First-principles data

At the r²SCAN level, the LaN8Ti7 (100) surface [Fm-3m] shows a γ_surf of 0.77 J m⁻².